Calculated properties

amorphous Ga-Zn oxide (Ga:Zn = 1:1), Zn atom (bonded to 5 O; to 4 O without the defect; 2.62 Å from the defect) at an O vacancy holding two H (charge +2; as one H on metal and a hydroxyl; the missing O was bonded to 2 Ga and 1 Zn; nearest metals Ga at 1.7 Å, Ga at 2.1 Å, Zn at 2.2 Å, Zn at 3.3 Å and Zn at 3.5 Å) by DFT-r2SCAN (remark: not checked against measurements; a learned potential made the glass; without the cell's charged background, about 0.2 eV higher per unit of positive charge; with the core hole its sign may differ) → Zn 1s XPS binding energy shift (initial-state approximation) referenced to the mean of all Zn sites in the defect-free film 0.09 eV, Zn 1s binding energy shift in the initial-state approximation, relative to the same atom without the defect -0.27 eV